fluorinated monoclinic HfO2(001), with 7.6 bridging F per nm², N atom (bonded to 3 H, and to Hf of the surface; donating an H bond to O) of intact adsorbed NH3, coverage 0.95 per nm²
functional: r²SCAN on r²SCAN+rVV10 geometries
remark: one of several forms of this termination; the surface is metastable, as it has a lower form
initial-state Bader charge of N (no core hole): -1.30 e
final-state partial charge on N from Bader analysis, including the charge of the core hole: -1.32 e
number of electrons gained by the adsorbate on core-hole formation from Bader analysis, which overestimates the charge transfer: 0.17